Simulation summary

| Compound | Symmetry | Case | Theory | Distance from Si to O (the 2 nearest O) [Å] | Distance from Si to O (the 3rd nearest O) [Å] | Distance from Si to O (the 4th nearest O) [Å] |
|---|---|---|---|---|---|---|
| wurtzite BeO | P63mc | Si on Be's site, neutral | PBEsol | 1.75 | 1.78 | 1.87 |